{"compound": "Bi₂Ge₃O₉", "space_group": "P6₃/m", "method": "HSE06 hybrid DFT", "calculated band gap [eV]": 4.53}
{"compound": "In₂Mg₄N", "space_group": "I4₁/amd", "system": "neutral N vacancy defect", "method": "r2SCAN meta-GGA", "change of the net moment by a vacancy [μB]": 0.00}
{"compound": "HP-bismuth oxide", "method": "r2SCAN meta-GGA", "density-of-states mass of the electrons [mₑ]": 0.34, "density-of-states mass of the holes [mₑ]": 2.72, "electrons' least distance to the next band, among the states near their edge [eV]": 0.32, "electron mass in the lightest direction [mₑ]": 0.33, "electron mass in the heaviest direction [mₑ]": 0.39, "distance from the electrons' edge to the other spin's [eV]": 0.00}
{"compound": "Zn₂Zr₄S", "space_group": "Fd3̄m", "method": "r2SCAN meta-GGA", "bulk modulus [GPa]": 112}
{"compound": "V₂TiO₇", "space_group": "Pa3̄", "method": "HSE06 hybrid DFT", "volume [Å³/atom]": 15.6}
{"compound": "sodium trivanadate", "space_group": "P2₁/m", "method": "HSE06 hybrid DFT", "formation energy [eV/atom]": -2.37}
{"compound": "(110) GaAgPd₂ surface", "space_group": "P4/mmm", "method": "r2SCAN meta-GGA", "surface energy [J/m2]": 1.19}
{"compound": "AlZnPS", "space_group": "R3m", "method": "QSGW with the vertex", "band gap by QSGW with the vertex [eV]": 3.45, "least direct gap by QSGW with the vertex [eV]": 3.50}
{"compound": "ordered Ga₀.₅Al₀.₅Sb", "space_group": "I4̄2d", "system": "neutral Ga vacancy defect", "method": "r2SCAN+rVV10", "change of the net moment by a vacancy [μB]": 0.00}
{"compound": "SrMg14FeSi8O32", "space_group": "P-1", "method": "r2SCAN+U", "volume [Å³/atom]": 10.7}
{"compound": "calcium orthogermanate", "space_group": "I4₁/acd", "method": "r2SCAN meta-GGA", "bulk modulus [GPa]": 152}
{"compound": "InMg₃", "space_group": "P6₃/mmc", "method": "r2SCAN+rVV10", "net magnetic moment [μB/atom]": 0.00}